## Si_ad on Ir(100)
rev-vdW-DF2 results
d_min(Si–Ir), adsorbate Si to surface Ir: 2.41 angstrom

## Ta occupying Si sites at the (131) twin plane in C54 TiSi₂, 2.74 nm⁻² solute, setting a < b < c
PBEsol + Landauer transport results
remark: the same calculation in r2SCAN missed its lab check on pure metals' clean boundaries; may not be converged
solute-induced increase in specific grain boundary resistance: 0.76 fΩ m²
RA product: 2.68 fΩ m²
1 − T̄ (T̄ = mean electron transmission probability): 62.5 %
ballistic Landauer conductance per unit area: 0.2333 ×10¹⁵ S/m²

## magnesium monoxide (MgO), titanium incorporated on the magnesium sublattice, M_tot = 0 μ_B at q = +2, M_tot = 1 μ_B at q = +1
HISS results
remark: such values missed their lab check
classical (Franck-Condon) emission energy for radiative electron capture at charge +2: 3.10 eV
vertical excitation energy from the defect level to the CBM, initial charge state +1: 5.90 eV
vertical transition energy for radiative hole capture, initial charge state +1: 1.91 eV
optical ionization energy (vertical) for hole detrapping from charge +2: 4.71 eV

## trimolybdenum silicide (Mo₃Si) in Pm3̄n, cubic, vacancy-assisted rhodium migration, on the Mo sublattice, in a pair with one Mo vacancy
RPBE on r²SCAN geometries results
remark: the same calculation in r2SCAN missed its lab check; an upper bound
activation energy of diffusion at a fixed vacancy concentration: 1.99 eV

## TaTiN₂ in I4₁/amd, tetragonal, one O atom captured by the Ti monovacancy, O next to 1 Ti and 2 Ta and 3 N, including the vacancy's formation, O taken from O2 gas, removed Ti referred to the pure element
r2SCAN results
remark: not checked against measurements; the real crystal is probably full of vacancies, unlike this ideal one
heat of solution without zero-point correction: 0.91 eV
ZPE-corrected solution energy: 0.98 eV

## Ta2N in P-31m, Na on Ta's site, rich limits set by the pure elements or spontaneous vacancies, ignoring other compounds
RPBE on r²SCAN geometries results
remark: not checked against measurements
dissolution energy of Na from bulk Na (Ta-rich): 2.39 eV
dissolution energy of Na from bulk Na (N-rich): 1.21 eV

## gaseous Ga(tBu)3, name: tris(tert-butyl)gallium
binary-encounter-Bethe (BEB) theory on G0W0 levels//ωB97X-D3(BJ) results
remark: not checked against measurements
total ionization cross section at an incident electron energy of 10 eV: 0.620 Å²
total ionization cross section at an incident electron energy of 12 eV: 1.61 Å²
total ionization cross section at an incident electron energy of 15 eV: 5.59 Å²
total ionization cross section at an incident electron energy of 20 eV: 14.8 Å²
total ionization cross section at an incident electron energy of 30 eV: 27.7 Å²
total ionization cross section at an incident electron energy of 50 eV: 37.8 Å²

## amorphous Ga-Zn oxide (Ga:Zn = 2:1), H atom (neighbours Ga at 1.61 Å (which has 4 O), Zn at 1.87 Å (4 O); nearest O at 2.43 and 2.46 Å) at an O vacancy with one H 2.5 Å away (charge -1; as H on metal; the missing O was bonded to 2 Ga and 2 Zn; the metals nearest to the vacant site are Zn at 1.6 Å, Ga at 2.1 Å, Ga at 2.2 Å, Zn at 2.4 Å and Ga at 3.6 Å)
r2SCAN results
remark: such values missed their lab check, which had only other elements; a learned potential made the glass; metals trap two of the electrons
²H quadrupole coupling C_Q (eQV_zz/h): 0.078 MHz
electric field gradient asymmetry parameter: 0.23